DFT results

Within HSE06 on r²SCAN geometries, a Ga atom (bonded to 5 O at 1.82 to 2.12 Å) in amorphous InGaZnO4 (cooled at 270 K/ps) (defect-free, quenched sample 8) (remark: such values missed their lab check; a learned potential made the glass) is found to have a ⁷¹Ga quadrupolar coupling constant C_Q of 21.0 MHz.